DFT results

crystal & case & functional & remark & result \\
\hline
pristine InAs(110) & Si atom (in SiH3; bonded to 3 H, and to As of the surface) of the adsorbed product of the step SiH3(NiPr2) → SiH3* + NiPr2*, 0.64 nm⁻² coverage & HSE06 ΔSCF on r²SCAN+rVV10 geometries & its lab check passed, but had no case like this; the product may have lower forms & Si 2p3/2 binding energy (referenced to the vacuum level of the adsorbate-free surface, calibrated to one measured line) 105.25 eV \\
clean 4H-SiC(11-20) surface & surface Si atom (bonded to 3 C, and to N of the adsorbate; 0.1 Å below the adsorbate-free surface's top heavy atom) beside reacted SiMe3(NMe2) (split into C4H12NSi (on C and Si) and CH3 (on Si)), 0.93 nm⁻² coverage & HSE06 ΔSCF on r²SCAN+rVV10 geometries & its lab check passed, but had no case like this; other products may be lower & Si 2p3/2 binding energy (referenced to the vacuum level of the adsorbate-free surface, calibrated to one measured line) 105.70 eV; XPS chemical shift of Si 2p3/2 from the substrate component 0.13 eV \\
amorphous SiO2 with 2.1 OSiMe3 and 2.1 OH per nm² & surface Si atom (bonded to O and 2 C, and to O of the adsorbate; 1.7 Å below the adsorbate-free surface's top heavy atom) beside reacted butanal (turned into C5H11O (with CH3 from the slab, on Si)), coverage 0.69 per nm² & PBEsol ΔSCF on r²SCAN+rVV10 geometries & its lab check passed, but had no case like this; one small patch, and a learned potential made the glass; the surface is metastable, as it has a lower form; other products may be lower & Si 2p3/2 binding energy (referenced to the vacuum level of the adsorbate-free surface, calibrated to one measured line) 106.07 eV; XPS chemical shift of Si 2p3/2 from the substrate component -2.06 eV \\
Si(100)-(2×1), with one NH2 and one H on each dimer, and every NH2 on the same side of the row & surface Si atom (bonded to H and 2 Si, and to F of the adsorbate; 1.6 Å below the adsorbate-free surface's top heavy atom) beside reacted XeF2 (split into Xe (with no bond to the surface) and 2 × F (on Si)), coverage 0.85 per nm² & r²SCAN ΔSCF on r²SCAN+rVV10 geometries & its lab check passed, but had no case like this; other products may be lower & Si 2p3/2 binding energy (referenced to the vacuum level of the adsorbate-free surface, calibrated to one measured line) 104.69 eV; XPS chemical shift of Si 2p3/2 from the substrate component 1.44 eV; initial-state contribution to the Si 2p3/2 core-level shift relative to the substrate peak 0.81 eV; relaxation contribution to the Si 2p3/2 chemical shift with respect to the substrate peak 0.63 eV \\
adsorbate-free Pt(111) & Si atom (in C6H18N3Si; bonded to 3 N, and to Pt of the surface) of reacted SiH(NMe2)3 (split into C6H18N3Si (on Pt) and H (on Pt)), 0.94 nm⁻² coverage & RPBE ΔSCF on r²SCAN+rVV10 geometries & its lab check passed, but had no case like this; other products may be lower & BE(Si 2p3/2) relative to the Fermi edge with single-line experimental calibration 101.02 eV \\
bare β-Ga2O3(010) & Si atom (in Cl4Si2; bonded to 2 Cl and Si, and to O of the surface; Si-Cl 2.05 to 2.09 Å, Si-Si 2.36 Å, Si-surface O 1.64 Å) of reacted Si2Cl6 (split into Cl4Si2 (on O) and 2 × Cl (on Ga)), coverage 0.73 per nm² & HSE06 ΔSCF on r²SCAN+rVV10 geometries & its lab check passed, but had no case like this; the surface is metastable, as it has a lower form; other products may be lower & Si 2p3/2 binding energy (referenced to the vacuum level of the adsorbate-free surface, calibrated to one measured line) 107.84 eV \\